First-principles data

HSE06 predicts that Ni3In4 (C2/m) (remark: doubtful: it includes the strain energy of another functional's geometry) has an enthalpy of formation of -0.16 eV/atom.
OFR2 predicts that Hf2SiGeO8 (I-4m2) has an enthalpy of formation of -2.97 eV/atom.
WC gives V5Al (Cmmm) an enthalpy of formation of -0.10 eV/atom.
PBEsol gives Li6SnSi2F18 (P3) an enthalpy of formation of -3.02 eV/atom.
r2SCAN+rVV10 gives CaZnIn (P-62m) an enthalpy of formation of -0.34 eV/atom.
r2SCAN gives Sr4Cu4SOSe2F4 (I4mm) an enthalpy of formation of -2.25 eV/atom.
PET-OMat-S (machine-learned potential) predicts that Fe3CoPt4 (P4/mmm) has an enthalpy of formation of -0.20 eV/atom.
r2SCAN+SOC predicts that NbSi2C3 (Imm2) has an enthalpy of formation of 0.00 eV/atom.
HSE06 predicts that ordered Cd0.6Zn0.4S0.6Se0.4 (Imm2) has an enthalpy of formation of -0.82 eV/atom.
MACE-MPA-0+D3(BJ) (machine-learned potential) predicts that In3Ga3P2Sb3As (P1) has an enthalpy of formation of -0.14 eV/atom.
r2SCAN predicts that LaYO2 (R-3m) has an enthalpy of formation of -3.08 eV/atom.
HSE06 predicts that AuGaTe2 (I-42d) has an enthalpy of formation of -0.33 eV/atom.